Computed values

non-crystalline SiO<sub>2</sub> with 4.1 surface OH groups per square nanometer, reaction O-[C3H9Si]* + TiI4 → O-TiI3* + [C3H9Si]I at a full inhibitor layer of (dimethylamino)trimethylsilane (bound by SiMe3(NMe2) + H* → SiC3H9* + C2H7N; 2.8 per nm²), less one molecule per cell,, 1.45 nm² cell by r²SCAN+rVV10 (remark: one patch of a glass that a learned potential made; the slab has a lower form) => reacting Si···I separation at the transition state 3.95 Å, reacting Ti···O separation at the transition state 1.96 Å, reacting Si···O separation at the transition state 2.81 Å, reacting Ti···I separation at the transition state 2.70 Å